Crystal, Space group, Case, Theory, Remark, Result
amorphous SiO2 with 4.1 OH per nm², -, "reaction O-H* + MoCl5 → O-MoCl4* + HCl at a full inhibitor layer of (tert-butyl)(dimethylamino)dimethylsilane (bound by SiMe2(tBu)(NMe2) + H* → SiC6H15* + C2H7N; 2.1 per nm²), 1.45 nm² cell, gas at 10 Pa", transition-state theory on HSE06-D3(BJ)//r2SCAN+rVV10, not checked against measurements; one patch of a glass that a learned potential made; the slab has a lower form; with estimated vibrations, "activation energy of the reaction from the adsorbed state, from the local Arrhenius slope at 400 °C 1.33 eV; log10 k_fwd (k_fwd in s⁻¹, adsorbed reactant) at 400 °C 1.4; log10 of the reverse rate constant in s⁻¹ at 400 °C 8.2; log10 of the reaction probability per impingement at T = 400 °C -9.8"
cyclo[CCH2CH2CH(O)CHCH2CH2CH] adsorbed on Ru(0001), -, -, optB88-vdW//rev-vdW-DF2, the same calculation in rev-vdW-DF2 missed its lab check, "ΔEf (vs. H₂O(g), CH₄(g), H₂(g)) 6.49 eV"
amorphous InGaZnO4 (cooled at 270 K/ps), -, "O atom (bonded to 1 In and 2 Ga; 3.44 Å from the defect) at an O vacancy holding two H (charge +2; as one H on metal and a hydroxyl; the missing O was bonded to 2 In and 2 Zn; nearest metals Zn at 1.7 Å, Zn at 1.9 Å, In at 2.9 Å, In at 3.4 Å and Ga at 3.5 Å)", r2SCAN, "not checked against measurements; a learned potential made the glass; includes a lasting rearrangement of the glass; without the cell's charged background, about 0.2 eV higher per unit of positive charge; with the core hole its sign may differ", initial-state ΔBE(O 1s) vs. the O mean in the defect-free film -0.12 eV; change in the atom's initial-state O 1s binding energy on introducing the defect 0.11 eV
isolated neutral Ga–Sb diatomic system, -, energetically lowest electronic state obtained, scalar-relativistic r2SCAN, -, HOMO level at 0.7 Å separation -2.19 eV; HOMO level at 0.8 Å separation -3.74 eV; HOMO level at 0.9 Å separation -6.85 eV; HOMO level at 1 Å separation -7.40 eV; HOMO level at 1.1 Å separation -7.38 eV; HOMO level at 1.2 Å separation -7.04 eV
Σ19 (116)[11̄0] symmetric tilt bicrystal of bcc Mo with S at the grain boundary, -, 1.63 solute atoms/nm², PBEsol, the same calculation in r2SCAN missed its lab check, "minimum segregation energy over all sites, relative to the most stable bulk Mo site (negative if bound) -3.01 eV"
monoclinic HfO₂, P2₁/c, "fluorine–vacancy complex (F_O–V_O), O sites: CN = 4 to Hf, d_avg = 2.20 Å, and CN = 3 to Hf, d_avg = 2.08 Å, M = 1 μB (q = 0), 0 μB (q = -1)", DD-r2SCAN, -, (0/−) acceptor level above the valence band 5.92 eV; (0/−) acceptor level below the conduction band 0.66 eV
reaction Ti(N(CH3)2)4* → Ti(CH3NCH2)(N(CH3)2)3* + H* on Si-terminated C49-TiSi2(021) (axes a < c < b), -, -, optB88-vdW//rev-vdW-DF2, the same calculation in rev-vdW-DF2 missed its lab check, "intrinsic activation energy of the surface step, from the adsorbed reactant 1.06 eV; apparent activation barrier, referenced to the gas-phase reactant -0.75 eV"
a shorted capacitor of wurtzite AlN (0001) between Co-ended CoSi2(001) electrodes, -, "8 cation planes thick, fluorite-type CoSi2 strained to fit the film, abrupt single-domain model", spin-polarized r2SCAN+rVV10 on geometries relaxed without spin, the same calculation in HSE06 missed its lab check; an electrode reconstructed, EC − EF at the interface that the polarisation points away from 3.59 eV; n-type SBH (polarization into the interface) 2.18 eV; hole injection barrier at the electrode from which the polarization points away 1.30 eV; hole Schottky barrier height with polarization pointing toward the interface 2.71 eV
bare W(110), -, "NH3 adsorbed on a full inhibitor layer of bis(dimethylamino)dimethylsilane (bound by SiMe2(NMe2)2 → SiC4H12N* + C2H6N*; 1.3 per nm²), 1.48 nm² cell", RPBE//r2SCAN+rVV10, r2SCAN+rVV10 missed its lab check on layers' densities and losses, "molecular E_ads, negative for exothermic adsorption 0.35 eV"
Si₃N₄, -, "primary Si recoil, β-Si3N4 structure, bonded to 4 N, 182-atom cell at 0 K, kicked along [0.18 -0.36 0.18 -1], 49° from pointing at a bonded neighbour, on a line that passes 0.8 Å from the Si atom 4.1 Å ahead, one trajectory after a recoil of 67.5 eV", PBEsol on r2SCAN geometries, not checked against measurements, total formation energy of the relaxed residual defects 9.00 eV
diamond cubic Si, Fd3̄m, "carbon–tin complex (C_Si–Sn_Si), charge 0, C3v symmetry, atom: the defect's C, with 3 Si and 1 Sn as neighbours", r2SCAN, -, largest eigenvalue of the on-site force-constant matrix (all other atoms held fixed) 15.1 eV/Å²; self-force constant along the middle principal axis with the rest of the lattice frozen 14.9 eV/Å²; lowest eigenvalue of the single-atom Hessian (all other atoms frozen) 12.0 eV/Å²